Computed values

Q: What does PBEsol give for Si: silicon with 3 B, 1 N and 1 H added, and 3 Si removed, in charge state −2, structure 9dd3e1?
A: The energy relative to the initial configuration is -0.05 eV.